Calculations on gaseous ScO(OH) (name: hydroxooxoscandium) with G0W0@ωB97X-D3(BJ)//ωB97X-D3(BJ) (remark: not checked against measurements) yield an IE of occupied level 1, numbered from the top with degenerate levels merged of 9.6 eV, an IE of occupied level 2, numbered from the top with degenerate levels merged of 9.9 eV, an IE of occupied level 3, numbered from the top with degenerate levels merged of 11.1 eV, an IE of occupied level 4, numbered from the top with degenerate levels merged of 15.5 eV, an IE of occupied level 5, numbered from the top with degenerate levels merged of 24.9 eV and an IE of occupied level 6, numbered from the top with degenerate levels merged of 29.1 eV. Calculations on gaseous LaMe2(OH) (name: hydroxodimethyllanthanum) with G0W0@ωB97X-D3(BJ)//ωB97X-D3(BJ) (remark: not checked against measurements) yield an IE of occupied level 1, numbered from the top with degenerate levels merged of 8.1 eV, an IE of occupied level 2, numbered from the top with degenerate levels merged of 8.2 eV, an IE of occupied level 3, numbered from the top with degenerate levels merged of 10.8 eV, an IE of occupied level 4, numbered from the top with degenerate levels merged of 12.7 eV, an IE of occupied level 5, numbered from the top with degenerate levels merged of 14.8 eV and an IE of occupied level 6, numbered from the top with degenerate levels merged of 20.3 eV. With G0W0@ωB97X-D3(BJ)//ωB97X-D3(BJ), we obtain for gaseous SnF4(CO) (name: carbonyltetrafluorotin) an IE of occupied level 1, numbered from the top with degenerate levels merged of 14.9 eV. Calculations on gaseous InH (name: indium monohydride) with G0W0@ωB97X-D3(BJ)//ωB97X-D3(BJ) yield an IE of occupied level 1, numbered from the top with degenerate levels merged of 8.0 eV. With G0W0@ωB97X-D3(BJ)//ωB97X-D3(BJ), we obtain for gaseous InH3(NMe3) (name: trihydrido(trimethylamine)indium) an IE of occupied level 1, numbered from the top with degenerate levels merged of 9.7 eV. Calculations on gaseous PdCp2 (name: bis(cyclopentadienyl)palladium) with G0W0@ωB97X-D3(BJ)//ωB97X-D3(BJ) (remark: not checked against measurements; a ground state's spin is unsure) yield an IE of occupied level 1, numbered from the top with degenerate levels merged of 6.3 eV, an IE of occupied level 2, numbered from the top with degenerate levels merged of 8.2 eV, an IE of occupied level 3, numbered from the top with degenerate levels merged of 8.8 eV, an IE of occupied level 4, numbered from the top with degenerate levels merged of 9.3 eV, an IE of occupied level 5, numbered from the top with degenerate levels merged of 9.9 eV and an IE of occupied level 6, numbered from the top with degenerate levels merged of 9.9 eV. Calculations on gaseous AuF (name: gold monofluoride) with G0W0@ωB97X-D3(BJ)//ωB97X-D3(BJ) (remark: not checked against measurements) yield an IE of occupied level 1, numbered from the top with degenerate levels merged of 10.9 eV, an IE of occupied level 2, numbered from the top with degenerate levels merged of 11.3 eV, an IE of occupied level 3, numbered from the top with degenerate levels merged of 12.2 eV, an IE of occupied level 4, numbered from the top with degenerate levels merged of 13.7 eV, an IE of occupied level 5, numbered from the top with degenerate levels merged of 14.5 eV and an IE of occupied level 6, numbered from the top with degenerate levels merged of 33.6 eV. Calculations on gaseous HfCl2Br (name: bromodichlorohafnium) with G0W0@ωB97X-D3(BJ)//ωB97X-D3(BJ) (remark: not checked against measurements) yield an IE of occupied level 1, numbered from the top with degenerate levels merged of 8.0 eV, an IE of occupied level 2, numbered from the top with degenerate levels merged of 11.5 eV, an IE of occupied level 3, numbered from the top with degenerate levels merged of 12.3 eV, an IE of occupied level 4, numbered from the top with degenerate levels merged of 12.4 eV, an IE of occupied level 5, numbered from the top with degenerate levels merged of 12.6 eV and an IE of occupied level 6, numbered from the top with degenerate levels merged of 12.9 eV. With G0W0@ωB97X-D3(BJ)//ωB97X-D3(BJ), we obtain for gaseous N2H (name: diazenyl radical) (remark: not checked against measurements) an IE of occupied level 1, numbered from the top with degenerate levels merged of 9.4 eV, an IE of occupied level 2, numbered from the top with degenerate levels merged of 14.3 eV, an IE of occupied level 3, numbered from the top with degenerate levels merged of 15.4 eV, an IE of occupied level 4, numbered from the top with degenerate levels merged of 15.5 eV, an IE of occupied level 5, numbered from the top with degenerate levels merged of 15.9 eV and an IE of occupied level 6, numbered from the top with degenerate levels merged of 17.2 eV. Calculations on gaseous InMe2 (name: dimethylindium) with G0W0@ωB97X-D3(BJ)//ωB97X-D3(BJ) (remark: not checked against measurements) yield an IE of occupied level 1, numbered from the top with degenerate levels merged of 6.9 eV, an IE of occupied level 2, numbered from the top with degenerate levels merged of 8.9 eV, an IE of occupied level 3, numbered from the top with degenerate levels merged of 9.6 eV, an IE of occupied level 4, numbered from the top with degenerate levels merged of 12.1 eV, an IE of occupied level 5, numbered from the top with degenerate levels merged of 12.8 eV and an IE of occupied level 6, numbered from the top with degenerate levels merged of 13.8 eV. Calculations on gaseous NiCl2(thf) (name: dichloro(tetrahydrofuran)nickel) with G0W0@ωB97X-D3(BJ)//ωB97X-D3(BJ) (remark: not checked against measurements) yield an IE of occupied level 1, numbered from the top with degenerate levels merged of 10.2 eV, an IE of occupied level 2, numbered from the top with degenerate levels merged of 10.6 eV, an IE of occupied level 3, numbered from the top with degenerate levels merged of 10.7 eV, an IE of occupied level 4, numbered from the top with degenerate levels merged of 10.8 eV, an IE of occupied level 5, numbered from the top with degenerate levels merged of 11.1 eV and an IE of occupied level 6, numbered from the top with degenerate levels merged of 11.1 eV. Calculations on gaseous C2H5 (name: ethyl radical) with G0W0@ωB97X-D3(BJ)//ωB97X-D3(BJ) (remark: not checked against measurements) yield an IE of occupied level 1, numbered from the top with degenerate levels merged of 8.6 eV, an IE of occupied level 2, numbered from the top with degenerate levels merged of 13.2 eV, an IE of occupied level 3, numbered from the top with degenerate levels merged of 13.8 eV, an IE of occupied level 4, numbered from the top with degenerate levels merged of 14.1 eV, an IE of occupied level 5, numbered from the top with degenerate levels merged of 14.3 eV and an IE of occupied level 6, numbered from the top with degenerate levels merged of 14.9 eV.